DFT results

DFT-r2SCAN run on Ba₂MgGa₇ [P-4m2] finished: formation enthalpy = -0.48 eV/atom
r2SCAN+rVV10 run on SrGdCuTe₂Se [Cmcm] finished: formation enthalpy = -1.53 eV/atom
DFT-r2SCAN run on BaZnF6 [R-3m] finished: formation enthalpy = -2.51 eV/atom
r2SCAN+rVV10 run on Tl2Pu2TeSe6 [C2/m] finished: formation enthalpy = -0.97 eV/atom